With r2SCAN meta-GGA, we obtain for GaSb3Ti5 [#193] (temperature: 300) (remark: without scattering by electrons; metallic, and in good metals electrons carry most of the heat; the lattice part leaves out scattering by electrons, so may be too high) a lattice thermal conductivity in its best direction at 300 K by the Boltzmann equation in r2SCAN of 9.17 W/(m K), a mean lattice thermal conductivity with one isotope of each element at 300 K by the Boltzmann equation in r2SCAN of 7.09 W/(m K), a lattice thermal conductivity along a at 300 K by the Boltzmann equation in r2SCAN of 5.68 W/(m K), a lattice thermal conductivity along b at 300 K by the Boltzmann equation in r2SCAN of 5.68 W/(m K) and a lattice thermal conductivity along c at 300 K by the Boltzmann equation in r2SCAN of 9.17 W/(m K).

Calculations on Pd3Th [#221] (temperature: 300) with r2SCAN meta-GGA (remark: without scattering by electrons; metallic, and in good metals electrons carry most of the heat; the lattice part leaves out scattering by electrons, so may be too high) yield a lattice thermal conductivity in its best direction at 300 K by the Boltzmann equation in r2SCAN of 4.61 W/(m K), a mean lattice thermal conductivity with one isotope of each element at 300 K by the Boltzmann equation in r2SCAN of 4.78 W/(m K), a lattice thermal conductivity along a at 300 K by the Boltzmann equation in r2SCAN of 4.61 W/(m K), a lattice thermal conductivity along b at 300 K by the Boltzmann equation in r2SCAN of 4.61 W/(m K) and a lattice thermal conductivity along c at 300 K by the Boltzmann equation in r2SCAN of 4.61 W/(m K).

With r2SCAN meta-GGA, we obtain for CaCu2Zn9 [#141] (temperature: 300) (remark: without scattering by electrons; metallic, and in good metals electrons carry most of the heat; the lattice part leaves out scattering by electrons, so may be too high) a lattice thermal conductivity in its best direction at 300 K by the Boltzmann equation in r2SCAN of 1.76 W/(m K), a mean lattice thermal conductivity with one isotope of each element at 300 K by the Boltzmann equation in r2SCAN of 1.61 W/(m K), a lattice thermal conductivity along a at 300 K by the Boltzmann equation in r2SCAN of 1.51 W/(m K), a lattice thermal conductivity along b at 300 K by the Boltzmann equation in r2SCAN of 1.51 W/(m K) and a lattice thermal conductivity along c at 300 K by the Boltzmann equation in r2SCAN of 1.76 W/(m K).

With r2SCAN meta-GGA, we obtain for antiperovskite Ti3InC [Pm-3m] (temperature: 300) (remark: without scattering by electrons; metallic, and in good metals electrons carry most of the heat; the lattice part leaves out scattering by electrons, so may be too high) a lattice thermal conductivity in its best direction at 300 K by the Boltzmann equation in r2SCAN of 16.55 W/(m K), a mean lattice thermal conductivity with one isotope of each element at 300 K by the Boltzmann equation in r2SCAN of 17.83 W/(m K), a lattice thermal conductivity along a at 300 K by the Boltzmann equation in r2SCAN of 16.55 W/(m K), a lattice thermal conductivity along b at 300 K by the Boltzmann equation in r2SCAN of 16.55 W/(m K) and a lattice thermal conductivity along c at 300 K by the Boltzmann equation in r2SCAN of 16.55 W/(m K).

With r2SCAN meta-GGA, we obtain for MgNiTi [#129] (temperature: 300) (remark: without scattering by electrons; metallic, and in good metals electrons carry most of the heat; the lattice part leaves out scattering by electrons, so may be too high) a lattice thermal conductivity in its best direction at 300 K by the Boltzmann equation in r2SCAN of 7.71 W/(m K), a mean lattice thermal conductivity with one isotope of each element at 300 K by the Boltzmann equation in r2SCAN of 6.41 W/(m K), a lattice thermal conductivity along a at 300 K by the Boltzmann equation in r2SCAN of 7.71 W/(m K), a lattice thermal conductivity along b at 300 K by the Boltzmann equation in r2SCAN of 7.71 W/(m K) and a lattice thermal conductivity along c at 300 K by the Boltzmann equation in r2SCAN of 2.84 W/(m K).